1. α-cristobalite SiO2(101) surface with 4.9 single silanol groups per nm², band of the rock of CH3 bonded to C (mixed with the C-C stretch of CH3 bonded to C; the 2nd highest in wavenumber of 3 such; 2 modes per cell) at the reacting site after the step O-HfCl3* + iPrOH → O-HfCl2(OiPr)* + HCl (earlier: HfCl4 binds at O-H and loses Cl as HCl), 1.6 nm² per periodic cell: rev-vdW-DF2 (remark: not checked against measurements; the product may have lower forms) per-cell infrared absorption intensity for light polarized normal to the surface 8.8 km/mol